DFT results

## As₂SeS₂ (No. 33)
r2SCAN+D4 results
net magnetic moment μ: 0.0 μB per atom